Simulation summary

At the rev-vdW-DF2 level, CH2CH(CH)O/Ir(111) shows a nearest-neighbour C_ads–Ir_surf distance of 1.88 Å, a nearest-neighbour O_ads–Ir_surf distance of 1.98 Å, a longest C-H bond length in the adsorbate of 1.11 Å, a longest C–C bond in the adsorbed species of 1.55 Å and a C-O bond length of the adsorbed species of 1.41 Å.